Simulation summary

Formula  Space group  System  Theory  Remark  Result
ZrSSe  P3m1  -  rev-vdW-DF2  -  mean atomic volume 24 Å³/atom
wurtzite GaN  P63mc  +1% biaxial strain in the (11-20) plane  r2SCAN meta-GGA  -  strain perpendicular to the (11-20) plane -0.594 %
Na2SiSeO6  R3  +2.25% equibiaxial strain in (11-20)  r2SCAN0  -  mean atomic volume 11 Å³/atom
ScIn3Te6  R3  -  HSE06 hybrid DFT  -  theoretical band gap 0.5 eV
Al5As2Sb3  I-4m2  -  HSE06 hybrid DFT  -  theoretical smallest valence-to-conduction band gap at the same k-point 1.714 eV
CsRbAuF6  Cm  +3% equibiaxial strain in (010)  r2SCAN+SOC  doubtful: the average over energy may be far from the value at the Fermi level itself, and can even change the other way  N(E) within ~0.2 eV of EF 0.604 states/eV per atom
SrSnSb2O8  C2/m  -  r2SCAN meta-GGA  -  lowest optical-branch frequency at the BZ center (negative for an imaginary mode) -47.78 cm-1; ⟨ε∞⟩ 3.493; n∞ (orientational average) 1.869
NbPt4  I4/m  -  r2SCAN meta-GGA  -  density ρ 18.58 g/cm^3; average nearest-neighbour interatomic distance 2.776 angstrom; a-axis lattice constant 6.305 angstrom; lattice parameter c 3.927 angstrom; Pt-site bond length averaged over the 12 nearest neighbours 2.807 angstrom